| Crystal | Symmetry | System | Theory | Remark | Result |
|---|---|---|---|---|---|
| Ca₄Nb₂O₉(1 0 2̄) surface | P2₁/c, No. 14 | - | DFT-r2SCAN | - | surface energy per unit area 1.1 J m-2 |
| DyZnAsO | R3̄m, No. 166 | - | DFT-HSE06 | 4f moments left out | magnetization M 0.0 μB per atom |
| AuZnGa | F-43m | interstitial H | DFT-r2SCAN | - | relaxation volume Ω_rel of an interstitial hydrogen atom -31.5 Å3; change in total magnetization of the cell upon insertion of one H atom 0.00 Bohr magnetons |
| Ca₂Ta(PO₄)₃(1 3 0) surface | Fddd, No. 70 | - | DFT-r2SCAN | - | surface energy per unit area 0.8 J m-2 |
| Y(SeH)Se | Pmn21 | - | DFT-r2SCAN | - | magnetization M 0.0 μB per atom |
| K₂Ta₅N₈ | P2/m, No. 10 | - | DFT-r2SCAN | - | shear modulus G 115 GPa; modulus of elasticity in tension 285 GPa |
| Mn₂Fe₂BAs₂ | I4/m, No. 87 | - | DFT-r2SCAN | - | surface energy weighted by Wulff facet area fractions 0.89 J m-2; proportion of the equilibrium particle surface occupied by the dominant facet type 67 %; degree of flatness of the equilibrium particle shape 1; elongation ratio of the Wulff shape 1.53; Wadell sphericity of the Wulff polyhedron 0.84; formation energy of a 5 nm nanoparticle -0.121 eV/atom |
| CsRh48Te8 | P-42m | - | r²SCAN+rVV10 | - | shear modulus G 56 GPa; modulus of elasticity in tension 136 GPa |